{"compound": "terbium nickel silicide (TbNiSi2)", "space_group": "Cmcm, #63", "system": "(110) surface plane, spin-unpolarized", "method": "DFT-r2SCAN", "surface energy [J/m²]": 1.57}